DFT results

## Nb (space group Im-3m), +1.5% biaxial strain in the (001) plane
GFN1-xTB (tight binding) results
strain energy per atom: 3.834 meV per atom
average in-plane stress (tensile positive): 1.971 GPa

## SnGeSe2 (space group Pmc21), -1.5% [100] uniaxial strain
rVV10 results
strain energy per atom: 0.829 meV per atom
uniaxial tensile stress (negative in compression): -0.658 GPa

## Hf6TaNbC8 (space group C2/m), -3% equibiaxial strain in (001)
SevenNet-0 (machine-learned potential) results
strain energy per atom: 31.91 meV per atom
average in-plane stress (tensile positive): -14.32 GPa

## lanthanum lutetium oxide (space group P3m1), -1.6% [0001] uniaxial strain
GGA-PBE results
strain energy per atom: 1.397 meV per atom
uniaxial tensile stress (negative in compression): -1.729 GPa

## TeSe2 (space group P43212), +2% biaxial strain in (110), no Poisson relaxation
PET-OMAD-S (machine-learned potential) results
strain energy per atom: 4.841 meV per atom
average in-plane stress (tensile positive): 1.267 GPa

## MnVCS (space group P3m1), +1.2% equibiaxial strain in (0001)
PET-OMat-S (machine-learned potential) results
strain energy per atom: 3.239 meV per atom
average in-plane stress (tensile positive): 3.757 GPa

## hexagonal close-packed magnesium metal, +1.5% [11-20] uniaxial strain
MACE-MPA-0 (machine-learned potential) results
strain energy per atom: 0.691 meV per atom
uniaxial tensile stress (negative in compression): 0.629 GPa

## Ga2AlP3 (space group I-4m2), +0.75% equibiaxial strain in (001)
GGA-PBE results
strain energy per atom: 0.927 meV per atom
average in-plane stress (tensile positive): 0.961 GPa

## 2H-barium cobaltite, +1% equibiaxial strain in (0001)
PET-OMat-S (machine-learned potential) results
strain energy per atom: 1.633 meV per atom
average in-plane stress (tensile positive): 2.022 GPa

## tantalum(V) oxide (space group Pmm2), +2% equibiaxial strain in (001)
SevenNet-0 (machine-learned potential) results
remark: doubtful
strain energy per atom: 13.75 meV per atom
average in-plane stress (tensile positive): 8.333 GPa

## Sc3Al2N5 (space group C2/m), +3% equibiaxial strain in (100)
PET-OMAD-S (machine-learned potential) results
strain energy per atom: 24.79 meV per atom
average in-plane stress (tensile positive): 12.35 GPa

## h-BN (space group P63/mmc), -0.5% biaxial strain in the (0001) plane
rev-vdW-DF2 results
strain energy per atom: 1.640 meV per atom
average in-plane stress (tensile positive): -5.551 GPa

## BiSbS3, atomically thin sheet, under an in-plane biaxial strain of +0.8%
PET-OMat-S (machine-learned potential) results
strain energy per atom: 0.926 meV per atom
mean in-plane 2D stress (positive = tensile): 0.664 N/m

## MgZn5O6 (space group P3m1), +1.5% equibiaxial strain in (10-10)
GGA-PBEsol results
strain energy per atom: 2.921 meV per atom
average in-plane stress (tensile positive): 2.769 GPa

## CoCl2, sheet, +1.2% biaxial strain in its plane
MACE-MPA-0 (machine-learned potential) results
strain energy per atom: 1.751 meV per atom
mean in-plane 2D stress (positive = tensile): 0.633 N/m

## BST50 (space group P4/mmm), +1.5% [001] uniaxial strain
GGA-PBE results
strain energy per atom: 1.933 meV per atom
uniaxial tensile stress (negative in compression): 3.370 GPa